{"formula": "ordered IrAl0.75Ga0.25", "sg": "Im-3m", "xc": "r²SCAN+rVV10", "formation energy referenced to the Pm-3m phases of IrGa and IrAl [meV atom⁻¹]": 7.688}